Relaxed structures from a DFT study of Mg on Si's site next to vanadium (V, which isn't a vacancy) on Si's site in SiC (P63mc); 4H polytype

They can include metastable forms, forms that only their symmetry keeps from distorting, and reference structures, such as a clean host or a free molecule. Many lattices were held, and may come from another functional. Learned potentials proposed many of the starting structures, and made any amorphous part.

A supercell with the defect (48 C, 1 Mg, 46 Si and 1 V atoms, charge -1), relaxed in r2SCAN:
96
Lattice="9.2337 5.3311 0 -9.2337 5.3311 0 0 5.3311 10.0772" pbc="T T T"
Si -4.62 7.996 0.004
Si 1.543 7.996 0.004
C 1.542 2.665 1.888
C -6.156 5.331 1.888
C -3.077 5.329 1.888
C 0.001 5.33 1.889
C 3.079 5.331 1.889
C 6.153 5.331 1.878
C -4.616 7.995 1.896
C -1.538 7.993 1.89
C 1.539 7.994 1.896
C 4.616 7.995 1.887
C 0.004 10.662 1.88
C -1.538 2.654 2.043
Si -0.013 1.789 2.526
Si -4.613 4.438 2.51
Si -1.538 4.415 2.518
Si 1.537 4.438 2.511
Si 4.618 4.442 2.516
Si -6.16 7.108 2.516
Si -3.076 7.101 2.517
Si 0.001 7.101 2.517
Si 3.084 7.108 2.516
Si 6.172 7.12 2.525
Si -1.538 9.775 2.51
Si 1.54 9.773 2.516
C 1.544 4.438 4.411
C -1.538 4.458 4.427
C -6.155 7.104 4.411
C -3.076 7.111 4.416
C 0.001 7.111 4.415
C 3.079 7.104 4.411
C 6.14 7.1 4.427
C -4.616 9.771 4.411
C -1.538 9.779 4.409
C 1.541 9.771 4.412
C 4.615 9.77 4.41
C 0.019 12.431 4.428
Si -3.078 5.332 5.018
Si 0.002 5.332 5.019
Si 3.081 5.331 5.037
Si -7.693 7.992 5.042
Si -4.621 7.995 5.034
Si -1.537 8.002 5.045
Si 1.545 7.995 5.034
Si 4.616 7.991 5.041
Si 7.696 7.994 5.02
Si -3.082 10.668 5.04
Si 0.005 10.668 5.04
Si 3.076 10.661 5.037
C 0.056 5.302 6.909
C -4.627 7.995 6.912
C 1.551 7.995 6.91
C 4.612 7.996 6.926
C -1.537 8.057 6.945
C 6.096 10.629 6.91
C -6.148 10.663 6.926
C -3.082 10.676 6.914
C 0.005 10.676 6.913
C 3.067 10.663 6.927
C -1.539 13.326 6.922
C 1.543 13.329 6.928
V -1.542 6.184 7.539
Si 1.56 6.235 7.563
Si -6.159 8.888 7.568
Si -3.117 8.916 7.585
Si 0.04 8.917 7.584
Si 3.08 8.889 7.568
Si 6.152 8.859 7.57
Si -1.539 11.545 7.555
Si -4.613 11.555 7.566
Si 1.535 11.555 7.567
Si 4.591 11.565 7.565
Si 0.002 14.193 7.57
C -1.539 6.001 9.348
C -3.251 8.985 9.388
C 0.174 8.986 9.386
C -1.538 11.546 9.449
C 1.54 6.229 9.452
C -6.189 8.893 9.459
C 3.11 8.893 9.459
C 6.147 8.854 9.459
C -4.633 11.58 9.457
C 1.555 11.581 9.458
C 4.612 11.558 9.453
C 0.008 14.187 9.459
Mg -1.538 8.022 10.026
Si -4.624 8.026 10.064
Si 1.547 8.027 10.063
Si 6.13 10.629 10.062
Si -6.153 10.666 10.072
Si -3.099 10.656 10.06
Si 0.023 10.658 10.06
Si 3.076 10.666 10.073
Si -1.538 13.312 10.075
Si 0.026 15.962 10.063

A supercell with the defect (48 C, 1 Mg, 46 Si and 1 V atoms, charge -1), relaxed in HSE06:
96
Lattice="9.2337 5.3311 0 -9.2337 5.3311 0 0 5.3311 10.0772" pbc="T T T"
Si -4.62 7.996 0.004
Si 1.543 7.996 0.005
C 1.542 2.665 1.888
C -6.155 5.331 1.889
C -3.077 5.33 1.889
C 0 5.33 1.889
C 3.078 5.331 1.89
C 6.154 5.332 1.876
C -4.616 7.995 1.897
C -1.538 7.993 1.891
C 1.539 7.994 1.897
C 4.615 7.995 1.888
C 0.004 10.663 1.878
C -1.538 2.654 2.046
Si -0.012 1.788 2.527
Si -4.613 4.438 2.51
Si -1.538 4.416 2.519
Si 1.537 4.438 2.512
Si 4.619 4.442 2.515
Si -6.16 7.108 2.516
Si -3.076 7.101 2.517
Si 0.001 7.101 2.517
Si 3.084 7.108 2.517
Si 6.171 7.119 2.526
Si -1.538 9.775 2.509
Si 1.54 9.773 2.516
C 1.543 4.438 4.412
C -1.538 4.458 4.428
C -6.155 7.104 4.411
C -3.076 7.111 4.416
C 0.001 7.111 4.415
C 3.079 7.104 4.411
C 6.139 7.099 4.428
C -4.616 9.771 4.411
C -1.538 9.778 4.409
C 1.541 9.771 4.411
C 4.615 9.77 4.411
C 0.02 12.43 4.429
Si -3.078 5.333 5.018
Si 0.001 5.333 5.019
Si 3.08 5.331 5.037
Si -7.692 7.992 5.042
Si -4.621 7.995 5.033
Si -1.537 8.002 5.044
Si 1.546 7.995 5.033
Si 4.616 7.991 5.042
Si 7.696 7.994 5.018
Si -3.081 10.668 5.04
Si 0.005 10.667 5.04
Si 3.076 10.661 5.037
C 0.049 5.305 6.912
C -4.628 7.995 6.912
C 1.551 7.996 6.91
C 4.613 7.996 6.927
C -1.538 8.05 6.948
C 6.103 10.632 6.914
C -6.149 10.663 6.926
C -3.082 10.675 6.913
C 0.004 10.675 6.912
C 3.068 10.663 6.927
C -1.539 13.325 6.921
C 1.543 13.329 6.928
V -1.542 6.184 7.543
Si 1.56 6.236 7.564
Si -6.159 8.888 7.568
Si -3.118 8.916 7.584
Si 0.04 8.916 7.583
Si 3.08 8.889 7.568
Si 6.153 8.858 7.57
Si -1.539 11.544 7.555
Si -4.613 11.555 7.566
Si 1.535 11.555 7.567
Si 4.591 11.566 7.566
Si 0.001 14.192 7.571
C -1.539 5.996 9.336
C -3.254 8.986 9.387
C 0.177 8.988 9.386
C -1.538 11.546 9.449
C 1.542 6.229 9.452
C -6.19 8.893 9.459
C 3.111 8.894 9.459
C 6.146 8.853 9.459
C -4.633 11.581 9.457
C 1.556 11.582 9.458
C 4.611 11.559 9.453
C 0.008 14.187 9.459
Mg -1.538 8.023 10.026
Si -4.626 8.027 10.064
Si 1.549 8.028 10.063
Si 6.127 10.628 10.059
Si -6.152 10.667 10.072
Si -3.1 10.658 10.06
Si 0.024 10.66 10.059
Si 3.075 10.666 10.073
Si -1.538 13.312 10.075
Si 0.028 15.961 10.06

A supercell with the defect (48 C, 1 Mg, 46 Si and 1 V atoms, charge -1), relaxed in PBEsol:
96
Lattice="9.2337 5.3311 0 -9.2337 5.3311 0 0 5.3311 10.0772" pbc="T T T"
Si -4.619 7.997 0.006
Si 1.542 7.998 0.006
C 1.542 2.664 1.889
C -6.155 5.331 1.889
C -3.076 5.33 1.888
C 0 5.33 1.889
C 3.078 5.33 1.89
C 6.153 5.332 1.877
C -4.616 7.995 1.897
C -1.538 7.994 1.891
C 1.539 7.994 1.897
C 4.615 7.995 1.888
C 0.005 10.663 1.879
C -1.538 2.652 2.042
Si -0.01 1.787 2.526
Si -4.612 4.438 2.51
Si -1.537 4.417 2.517
Si 1.537 4.438 2.512
Si 4.618 4.442 2.516
Si -6.159 7.108 2.517
Si -3.076 7.102 2.517
Si 0.001 7.101 2.517
Si 3.084 7.107 2.518
Si 6.169 7.118 2.525
Si -1.538 9.775 2.51
Si 1.541 9.773 2.517
C 1.544 4.438 4.411
C -1.537 4.458 4.425
C -6.155 7.104 4.411
C -3.076 7.111 4.416
C 0.002 7.111 4.414
C 3.08 7.104 4.411
C 6.139 7.099 4.426
C -4.616 9.771 4.411
C -1.538 9.778 4.409
C 1.541 9.771 4.412
C 4.615 9.77 4.41
C 0.02 12.43 4.428
Si -3.077 5.333 5.019
Si 0.001 5.334 5.02
Si 3.08 5.331 5.038
Si -7.692 7.992 5.044
Si -4.621 7.995 5.034
Si -1.537 8 5.046
Si 1.546 7.995 5.033
Si 4.616 7.991 5.042
Si 7.696 7.994 5.016
Si -3.081 10.667 5.04
Si 0.005 10.667 5.04
Si 3.076 10.662 5.038
C 0.052 5.305 6.91
C -4.627 7.995 6.912
C 1.55 7.996 6.909
C 4.612 7.997 6.927
C -1.537 8.051 6.947
C 6.099 10.631 6.912
C -6.148 10.663 6.927
C -3.081 10.675 6.913
C 0.004 10.675 6.912
C 3.067 10.663 6.928
C -1.539 13.325 6.919
C 1.542 13.33 6.929
V -1.543 6.185 7.529
Si 1.558 6.236 7.564
Si -6.158 8.889 7.569
Si -3.116 8.914 7.582
Si 0.039 8.915 7.582
Si 3.078 8.889 7.569
Si 6.154 8.86 7.57
Si -1.539 11.545 7.555
Si -4.612 11.555 7.567
Si 1.534 11.555 7.568
Si 4.591 11.566 7.567
Si -0.001 14.195 7.57
C -1.539 5.996 9.335
C -3.252 8.985 9.389
C 0.175 8.987 9.387
C -1.538 11.548 9.449
C 1.541 6.229 9.453
C -6.188 8.893 9.46
C 3.11 8.893 9.46
C 6.148 8.854 9.458
C -4.631 11.581 9.457
C 1.555 11.582 9.459
C 4.611 11.558 9.454
C 0.007 14.188 9.459
Mg -1.538 8.017 10.021
Si -4.627 8.024 10.066
Si 1.549 8.025 10.065
Si 6.128 10.629 10.061
Si -6.151 10.666 10.072
Si -3.097 10.66 10.061
Si 0.021 10.662 10.061
Si 3.074 10.666 10.074
Si -1.538 13.314 10.075
Si 0.028 15.962 10.062

A supercell with the defect (48 C, 1 Mg, 46 Si and 1 V atoms, charge -1), relaxed in RPBE:
96
Lattice="9.2337 5.3311 0 -9.2337 5.3311 0 0 5.3311 10.0772" pbc="T T T"
Si -4.619 7.997 0.006
Si 1.542 7.997 0.006
C 1.542 2.664 1.888
C -6.155 5.331 1.889
C -3.076 5.329 1.889
C 0 5.33 1.889
C 3.078 5.33 1.89
C 6.152 5.332 1.878
C -4.616 7.994 1.897
C -1.538 7.994 1.891
C 1.539 7.994 1.898
C 4.615 7.994 1.888
C 0.005 10.663 1.88
C -1.538 2.653 2.043
Si -0.01 1.787 2.527
Si -4.612 4.438 2.51
Si -1.537 4.417 2.518
Si 1.537 4.438 2.511
Si 4.618 4.442 2.517
Si -6.159 7.108 2.517
Si -3.076 7.101 2.517
Si 0 7.101 2.518
Si 3.084 7.107 2.517
Si 6.17 7.118 2.525
Si -1.538 9.776 2.51
Si 1.541 9.773 2.517
C 1.544 4.438 4.41
C -1.537 4.459 4.426
C -6.155 7.103 4.411
C -3.076 7.111 4.416
C 0.001 7.111 4.415
C 3.079 7.104 4.41
C 6.139 7.1 4.426
C -4.616 9.771 4.411
C -1.538 9.779 4.408
C 1.541 9.77 4.411
C 4.614 9.77 4.409
C 0.02 12.43 4.427
Si -3.079 5.332 5.018
Si 0.003 5.333 5.019
Si 3.081 5.331 5.037
Si -7.692 7.992 5.043
Si -4.621 7.995 5.034
Si -1.537 8.003 5.045
Si 1.545 7.995 5.033
Si 4.616 7.991 5.042
Si 7.696 7.994 5.016
Si -3.081 10.668 5.04
Si 0.005 10.667 5.039
Si 3.076 10.661 5.038
C 0.06 5.301 6.908
C -4.627 7.994 6.912
C 1.55 7.995 6.909
C 4.611 7.996 6.927
C -1.537 8.06 6.945
C 6.092 10.628 6.91
C -6.147 10.662 6.927
C -3.081 10.676 6.913
C 0.004 10.676 6.912
C 3.065 10.663 6.928
C -1.539 13.326 6.919
C 1.544 13.329 6.929
V -1.543 6.185 7.533
Si 1.561 6.235 7.564
Si -6.158 8.888 7.569
Si -3.116 8.916 7.583
Si 0.039 8.917 7.582
Si 3.078 8.889 7.569
Si 6.152 8.859 7.569
Si -1.539 11.546 7.555
Si -4.612 11.555 7.567
Si 1.534 11.555 7.568
Si 4.589 11.565 7.566
Si 0.001 14.194 7.57
C -1.539 5.999 9.347
C -3.25 8.984 9.389
C 0.174 8.985 9.387
C -1.538 11.547 9.449
C 1.541 6.229 9.452
C -6.189 8.893 9.459
C 3.11 8.893 9.46
C 6.148 8.854 9.458
C -4.631 11.581 9.457
C 1.555 11.582 9.459
C 4.611 11.558 9.454
C 0.007 14.188 9.459
Mg -1.538 8.018 10.025
Si -4.626 8.025 10.065
Si 1.549 8.026 10.064
Si 6.127 10.629 10.062
Si -6.151 10.666 10.072
Si -3.098 10.658 10.061
Si 0.022 10.66 10.061
Si 3.075 10.666 10.073
Si -1.538 13.313 10.075
Si 0.028 15.962 10.063
